Calculated properties

intact Si–O bond near the amorphous La₂O₃/amorphous SiO₂ interface, 2.7 Å into the amorphous SiO2 from interface 1, total charge 0, reaction: Si-O + a free H atom → Si• + H-O by LC-ωPBE (remark: one path at one site in one model; an end point may not be fully relaxed; may include a change elsewhere in the stack; the path dips below its end; not checked against measurements) → energy of the final state relative to the neutral site alone and a free H atom 0.09 eV